Computed values

1. VNi₃AlGa intermetallic (space group P4mm): PET-OMat-S (machine-learned potential) formation energy from the elements -0.37 eV/atom
2. Sr₂Ge₃S₈ (space group C2/m): r2SCAN formation energy from the elements -0.87 eV/atom
3. CdPb₂O₂Cl₂ (space group C2/m): rev-vdW-DF2 formation energy from the elements -1.34 eV/atom
4. CuAlS2 (space group R3m): vdW-DF-C09 (remark: doubtful: it includes the strain energy of another functional's geometry) formation energy from the elements -0.85 eV/atom
5. Li₃NbS₂Se₂ (space group Cmm2): HSE06 formation energy from the elements -1.21 eV/atom
6. PbHg₂SnS₄ (lead mercury tin sulfide) (space group Pmmm): optPBE-vdW formation energy from the elements -0.33 eV/atom
7. MnFe₃ intermetallic (space group Pmmn): SevenNet-0 (machine-learned potential) formation energy from the elements 0.02 eV/atom
8. Hg₇Se₆Te (space group R3m): SevenNet-l3i5 (machine-learned potential) formation energy from the elements -0.20 eV/atom
9. C₆H₈O₄ (space group P-1): SevenNet-0+D3(BJ) (machine-learned potential) formation energy from the elements -0.52 eV/atom
10. Zn₂SiAs₃ (space group Cm): r2SCAN formation energy from the elements -0.21 eV/atom
11. CsKNa₂Mg₄Bi₄ (space group I4mm): r2SCAN formation energy from the elements -0.55 eV/atom
12. Co3Cu (space group Pmmn): PBEsol formation energy from the elements 0.11 eV/atom
13. ordered AlAs₀.₃₇₅Sb₀.₆₂₅ (space group R3m), R3m ordered phase, 25% dissimilar pairs: PBEsol formation energy from the elements -0.20 eV/atom
14. Cu3AlGa2Te6 (space group Cm), Cm order with 40% unlike pairs: LDA (remark: doubtful: it includes the strain energy of another functional's geometry) formation energy from the elements -0.21 eV/atom
15. Cu₂Au₆In intermetallic (space group Immm): SOGGA11 (remark: doubtful: it relaxed to a cell whose proportions differ from the given one's by over 8%) formation energy from the elements -0.08 eV/atom
16. FrCrSe2 (space group R-3m): HSE06 formation energy from the elements -0.97 eV/atom